Computed values

crystal	space group	case	functional	remark	result
bare cubic TaN(100), distorted	-	etch step *NH + HCl(g) → Cl (on 1 Ta) + *NH-H (HCl splitting its H-Cl bond; once the site has reacted with 1 HCl), 1.54 nm² cell	transition-state theory on r²SCAN+rVV10	not checked against measurements; a barrierless path may exist; the ideal slab's distortion is peculiar to this cell	log10 of the rate of crossing the barrier in s⁻¹ (from the gas at 1 Torr, per free site, 25 °C) 5.0; log10 of the rate of crossing the barrier in s⁻¹ (from the gas at 1 Torr, per free site, 250 °C) 4.1; log10 of the rate of crossing the barrier in s⁻¹ (from the gas at 1 Torr, per free site, 600 °C) 3.7; log10 of the rate constant of crossing the barrier in s⁻¹ (from the adsorbed state, 25 °C) 8.5; log10 of the rate constant of crossing the barrier in s⁻¹ (from the adsorbed state, 250 °C) 9.9; log10 of the rate constant of crossing the barrier in s⁻¹ (from the adsorbed state, 600 °C) 10.6
SiO2(101) (α-cristobalite, 4.9 single silanols/nm²)	-	band of the rock of CH3 bonded to N (the 2nd highest in wavenumber of 4 such; one mode per cell) at the reacting site after the step O-H* + SiMe2(NMe2)2 → O-SiMe2(NMe2)* + HNMe2, 1.6 nm² cell	rev-vdW-DF2	such values missed their lab check in r2SCAN+rVV10; the product may have lower forms	harmonic wavenumber 1150 cm-1
gas-phase abstraction from Al(CH3)2Cl by CH3 to form Al(CH3)2 and CH3Cl	-	-	ωB97X-D3(BJ)	-	activation entropy at 298 K and 1 bar (from separated reactants, doublet path) -129.6 J/(mol K); zero-point contribution to the activation enthalpy (from separated reactants, doublet path) 14.3 kJ/mol
the reaction AlH(N(CH3)3)* → Al(N(CH3)3)* + H* on Al/Co-terminated CoAl(110)	-	-	harmonic transition-state theory on r²SCAN+rVV10//rev-vdW-DF2	the same calculation in rev-vdW-DF2 missed its lab check on barriers; the slab's lower magnetic state isn't used	log10 of the forward rate constant in s⁻¹ (200 °C) 13.0; log10 of the forward rate constant in s⁻¹ (300 °C) 13.0; log10 of the forward rate constant in s⁻¹ (400 °C) 13.1; log10 of the backward rate constant in s⁻¹ (300 °C, per site at unit coverages) 10.8
amorphous form of InGaZnO4	-	O atom (bonded to 1 In and 2 Zn; 2.98 Å from the defect) at interstitial H (charge -1; as a hydroxyl; nearest metals Zn at 2.5 Å, Zn at 2.5 Å, Ga at 2.7 Å, In at 2.9 Å and Ga at 3.0 Å)	HSE06 on r²SCAN geometries	such values missed their lab check; a learned potential made the glass; it may ionize in a larger cell; metals trap two of the electrons, and in HSE06 such forms are almost never as stable as charge +1	quadrupole coupling C_Q of ¹⁷O 4.59 MHz
gaseous N2F2	-	name: difluorodiazene	binary-encounter-Bethe (BEB) theory on Hartree-Fock orbitals with an ωB97M-V threshold	not checked against measurements	total electron-impact ionization cross section at 15 eV 0.0832 Å²; total electron-impact ionization cross section at 20 eV 0.556 Å²; total electron-impact ionization cross section at 30 eV 1.91 Å²; total electron-impact ionization cross section at 50 eV 3.60 Å²; total electron-impact ionization cross section at 70 eV 4.37 Å²; total electron-impact ionization cross section at 100 eV 4.75 Å²
hydroxylated HfO2 (monoclinic) (-111), 2.3 terminal + 2.3 bridging OH/nm^2	-	reaction O-H* + HfCp(NMe2)3 → O-Hf(C5H5)(NMe2)2* + HNMe2 (first ligand exchange), 1.31 nm² cell	ωB97M-V//r²SCAN+rVV10	r2SCAN+rVV10 missed its lab check on barriers; a barrierless path may exist; a higher saddle may lie on the way; a lower path may exist; other bonds change too	reverse barrier (from the adsorbed products) 1.17 eV
Lu vacancy on the Lu termination of C15-phase Al2Lu(100)	-	ideal cut, lowest-energy termination	r²SCAN	this method missed its lab check on pure metals' adatoms; a lower path may exist; uses lower magnetic states in which it wasn't relaxed; this ideal face wouldn't be stable in equilibrium	migration barrier (along the faster of two perpendicular surface axes) 2.23 eV; migration barrier (along the slower of two perpendicular surface axes) 2.85 eV
reaction Ir(acac)(CO)2* → Ir(CO)2* + acac* on Al/Ir-terminated IrAl(110)	-	acac: acetylacetonate	optB88-vdW//rev-vdW-DF2	this method puts whole depositions too far uphill	reaction energy (each species adsorbed separately) -0.51 eV
(Mg, Sn)-codoped w-AlN with Mg on 16.7% and Sn on 16.7% of cation sites	-	stress-free, one quasi-random Al32Mg8Sn8N48 cell	r²SCAN+rVV10	-	volume per cation site 22.88 Å³; c/a ratio 1.601; mean internal parameter u 0.3819
Si0.5Ge0.5(100), with OH on each dimer's Si and H on its Ge, on alternate sides of the row, after replacing 1.6 OH per nm² by F	-	reaction OH(surface) + HF(g) → F(surface) + H2O(g), 1.23 nm² cell	rev-vdW-DF2//r²SCAN+rVV10	r2SCAN+rVV10 missed its lab check on metals; one random arrangement of the alloy	mean reaction energy (from zero up to this coverage) -0.39 eV; mean reaction energy (from 0.8 per nm² up to this coverage) -0.39 eV
gas-phase dissociative electron attachment e⁻ + SiEt(OMe)3 → SiEt(OMe)2⁻ + OCH3	-	-	r²SCAN-D4//ωB97X-D3(BJ)	not checked against measurements	thermochemical threshold energy at 0 K 3.90 eV
Cu	Fm-3m	Zn-N pair (Zn on Cu's site and interstitial N), 108-site supercell	RPBE on rescaled r²SCAN geometries	not checked against measurements	binding energy (of the most stable configuration found, positive if they attract) 0.010 eV
aluminum (Al)	Fm-3m	(111) cleavage through a layer of substitutional Ag on Al sites, 3.63 Ag per nm² or 1 per 4 primitive cells of the plane, neutral cell, cut between atomic planes 2.30 Å apart	r²SCAN+rVV10 on r²SCAN geometries	the same calculation in r2SCAN missed its lab check	change in the relaxed work of separation per Ag atom (its segregation energy from the crystal to the new surface, negative if it embrittles) -0.27 eV; relative change in the relaxed work of separation (from the pure crystal's) -7.2 %
β-silicon nitride	-	As_Si, charge -1, atom: N with 2 Si at 1.72 Å and 1 As at 1.90 Å, 1.8 Å from the defect	r²SCAN ΔSCF	such values missed their lab check	core-level N 1s binding-energy shift (relative to the same site in the perfect crystal) -0.80 eV; core-level N 1s binding-energy shift (relative to the mean over N's sites in the perfect crystal) -0.70 eV; initial-state part of the N 1s shift (relative to the same site in the perfect crystal) -0.38 eV; final-state (screening) part of the N 1s shift (relative to the same site in the perfect crystal) -0.42 eV
gaseous ZnHMe	-	name: hydrido(methyl)zinc	binary-encounter-Bethe (BEB) theory on Hartree-Fock orbitals with an ωB97M-V threshold	not checked against measurements	peak total electron-impact ionization cross section 6.42 Å²; electron energy at the peak of the ionization cross section 75 eV
Cl-terminated Si(001)-(2×1) with rebonded SB steps	-	reaction SiH4(g) + Cl* → H* + SiH3Cl(g) (exchange with a surface group; the two bonds swap partners) at a surface Si atom that is rebonded to a step, 4.73 nm² cell	rev-vdW-DF2//r²SCAN+rVV10	not checked against measurements	activation barrier (from the adsorbed state) 1.55 eV; transition-state energy (relative to the separated reactants) 1.31 eV; reverse barrier (from the adsorbed products) 1.33 eV; overall barrier (largest rise from any state to a later one, desorption included) 1.55 eV
calcium–tantalum neutral-atom pair in isolation	-	lowest electronic state found, relative to the separate atoms	scalar-relativistic Hartree-Fock	not checked against measurements; lacks spin-orbit coupling, which matters here	interaction energy (1 Å apart) 149.8 eV; interaction energy (1.1 Å apart) 98.29 eV; interaction energy (1.2 Å apart) 66.27 eV; interaction energy (1.3 Å apart) 45.06 eV; interaction energy (1.4 Å apart) 30.76 eV; interaction energy (1.5 Å apart) 21.15 eV
single K atom on freestanding 1H-MoTe2 monolayer with an Te divacancy formed by removing the top and bottom Te atoms of one column	-	-	RPBE on r²SCAN+rVV10 geometries	the same calculation in r2SCAN+rVV10 missed its lab check; the highest hop lies on one face, not in the crossing	energy relative to the free atom (at the transition state for passing through) 1.00 eV; energy relative to an adatom on the pristine sheet (at the transition state for passing through) 1.82 eV
amorphous mixed oxide of indium, gallium and zinc in the atomic proportions 1:3:6	-	O atom (neighbours Zn at 1.88 Å (which has 3 O), Zn at 1.97 Å (4 O), Zn at 1.99 Å (4 O), In at 2.25 Å (6 O); 3.62 Å from the defect) at an O vacancy holding one H (charge -1; as H on metal; the missing O was bonded to 1 In and 2 Zn; nearest metals Zn at 1.8 Å, In at 2.1 Å, Zn at 2.8 Å, Zn at 2.8 Å and Zn at 3.0 Å)	LAK on r²SCAN geometries	such values missed their lab check; a learned potential made the glass; it may ionize in a larger cell; metals trap two of the electrons, and in HSE06 such forms are almost never as stable as charge +1	quadrupole coupling C_Q of ¹⁷O -1.51 MHz; field-gradient asymmetry η 0.86
CH3C(C)CH3* → CH3C(C)CH2* + H* on Ru(10-11)	-	-	r²SCAN+rVV10//rev-vdW-DF2	the same calculation in rev-vdW-DF2 missed its lab check	activation barrier from the adsorbed reactant 0.23 eV
the aqueous conversion of [Co(CH3O3S)(H2O)5]⁺ (octahedral, quartet, ligand bound by 1 sulfuryl O) to [Co(CH3O3S)(H2O)4]⁺ (octahedral, quartet, ligand bound by 2 sulfuryl O)	-	balanced by liquid water; ligand, in any protonation state: methanesulfonate	LC-ωPBE-D3(BJ)/SMD//B3LYP-D4 with no outer waters	not checked against measurements	standard Gibbs energy change at 25 °C 11.2 kJ/mol
production of NO⁻ plus Fe(CO)2(NO) by dissociative attachment of a free electron to vapor-phase Fe(CO)2(NO)2	-	-	PBE0-D3(BJ)//ωB97X-D3(BJ)	not checked against measurements	thermochemical threshold energy at 0 K 1.65 eV
non-crystalline Ga-Zn oxide of metal composition Ga:Zn = 1:5	-	H atom (neighbours Zn at 1.68 Å (which has 3 O), Ga at 1.77 Å (3 O); nearest O at 2.54 and 2.74 Å) at an O vacancy holding one H (charge 0; as H on metal; the missing O was bonded to 1 Ga and 3 Zn; nearest metals Ga at 1.6 Å, Zn at 2.0 Å, Zn at 2.1 Å, Zn at 2.8 Å and Ga at 3.2 Å)	r²SCAN	a learned potential made the glass; this form is never the stable one in HSE06	net s spin on the atom (in its PAW sphere) 0.055 electrons